{"compound": "SnSSe", "space_group": "P3m1", "system": "sheet, 1 monolayer", "method": "DFT (LDA)", "remark": "doubtful", "CBM depth below vacuum [eV]": 5.2}
{"compound": "NbGaO4", "space_group": "C2/m", "system": "(0 0 1) surface, 6.3 Å thick film", "method": "optB88-vdW", "CBM depth below vacuum [eV]": 3.5}
{"compound": "TaAlO4", "space_group": "C2/m", "system": "(0 0 1) surface, 6.2 Å thick film", "method": "PBE0@PBE", "CBM depth below vacuum [eV]": 1.6}
{"compound": "wurtzite CdTe", "system": "(11-20) surface, 11.7 Å thick film", "method": "PBE+D3(BJ)", "CBM depth below vacuum [eV]": 3.9, "observed": "CdTe (zinc blende, F-43m): electron affinity 4.28 eV (300 K)"}
{"compound": "BiSbSTe2", "space_group": "Pm", "system": "(0 1 0) surface, 10.5 Å thick film", "method": "DFT-PBEsol", "CBM depth below vacuum [eV]": 4.4}
{"compound": "MgSiO3", "system": "(100) film, about 12 Å thick (on the ordered crystal's own axes)", "method": "r2SCAN+D3(BJ)", "CBM depth below vacuum [eV]": 2.8}
{"compound": "α-SnS", "system": "(0 1 0) surface, 8.0 Å thick film", "method": "optB88-vdW", "CBM depth below vacuum [eV]": 4.0, "observed": "SnS (Pnma): electron affinity 3.65 eV (single crystal, 300 K, XPS and IPES)"}
{"compound": "CuPt-ordered In0.5Ga0.5Sb", "space_group": "R3m", "system": "(11-20) surface, 6.7 Å thick film", "method": "DFT (LDA)", "CBM depth below vacuum [eV]": 4.7}
{"compound": "Ga2InAs3", "space_group": "P3m1", "system": "(11-20) surface, 8.2 Å thick film", "method": "DFT-PBEsol", "CBM depth below vacuum [eV]": 4.0}
{"compound": "ordered Mg0.6Zn0.4O", "space_group": "C2/m", "system": "(1 0 0) surface, 13.1 Å thick film", "method": "DFT-PBE", "CBM depth below vacuum [eV]": 3.9}
{"compound": "ordered Ge0.5Si0.5O2", "space_group": "Cmmm", "system": "(0 1 0) surface, 12.3 Å thick film", "method": "DFT-PBE", "CBM depth below vacuum [eV]": 6.0}
{"compound": "AlAs", "system": "(110) film, ~12 Å thick", "method": "rSCAN", "CBM depth below vacuum [eV]": 4.3}
{"compound": "Bi2O2Se", "space_group": "I4/mmm", "system": "(1 0 1) surface, 11.2 Å thick film", "method": "DFT-PBE", "CBM depth below vacuum [eV]": 3.3}
{"compound": "Bi2Sb2SeTe5", "space_group": "Pm", "system": "sheet, N = 3 layers", "method": "r2SCAN+D3(BJ)", "remark": "doubtful", "CBM depth below vacuum [eV]": 4.6}
{"compound": "AlInS3", "space_group": "R-3", "system": "(10-10) surface, 3.7 Å thick film", "method": "PBE+D3", "CBM depth below vacuum [eV]": 4.5}
{"compound": "t-HfO2", "system": "(1 0 0) surface, 10.8 Å thick film", "method": "DFT-PBE", "CBM depth below vacuum [eV]": 2.0, "observed": "HfO2 (phase not stated): electron affinity 2.7 eV"}
{"compound": "W2Mo2Se6TeS", "system": "sheet", "method": "DFT-PBEsol", "remark": "doubtful", "CBM depth below vacuum [eV]": 3.8}
{"compound": "SiH", "space_group": "P-3m1", "system": "sheet, N = 3 layers", "method": "PBE0@PBE", "CBM depth below vacuum [eV]": 2.4}
{"compound": "Ge2AsP", "system": "Si substituting for As (site 3 of 3) in a sheet, 11.1% Si", "method": "DFT (LDA)", "remark": "doubtful", "CBM depth below vacuum [eV]": 5.3}
{"compound": "BiSbSeTe2", "space_group": "P21/m", "system": "sheet, 1 layer", "method": "DFT (LDA)", "CBM depth below vacuum [eV]": 4.5}
{"compound": "HgK4P2", "space_group": "R-3m", "system": "(11-20) surface, 5.6 Å thick film", "method": "DFT-PBEsol", "CBM depth below vacuum [eV]": 1.5}
{"compound": "Mg3P2", "space_group": "P-3m1", "system": "(11-20) surface, 12.4 Å film", "method": "DFT-PBEsol", "CBM depth below vacuum [eV]": 3.4}
{"compound": "Si2CGe", "space_group": "Pmn21", "system": "(1 0 0) surface, 8.4 Å thick film", "method": "DFT-PBEsol", "CBM depth below vacuum [eV]": 4.5}
{"compound": "stishovite (SiO2)", "system": "(0 0 1) surface, 6.7 Å thick film", "method": "r2SCAN+D4", "CBM depth below vacuum [eV]": 4.3, "observed": "SiO2 (phase not stated): electron affinity 0.9 eV"}